Compound  System  Functional  Remark  Ionization rate constant K_iz for Maxwellian electrons at T_e = 2 eV [m³/s]  Ionization rate constant K_iz for Maxwellian electrons at T_e = 3 eV [m³/s]  Ionization rate constant K_iz for Maxwellian electrons at T_e = 5 eV [m³/s]  Ionization rate constant K_iz for Maxwellian electrons at T_e = 10 eV [m³/s]
gaseous Si(NH3)  name: amminesilicon  binary-encounter-Bethe (BEB) theory on Hartree-Fock orbitals with an ωB97M-V threshold  not checked against measurements  2.7e-15  1e-14  3.5e-14  1e-13
gaseous Ru(allyl)I(CO)  name: (allyl)(carbonyl)iodoruthenium  binary-encounter-Bethe (BEB) theory on Hartree-Fock orbitals with an ωB97M-V threshold  not checked against measurements; Hartree-Fock's electronic state may differ from DFT's  9.9e-16  6.3e-15  3.4e-14  1.5e-13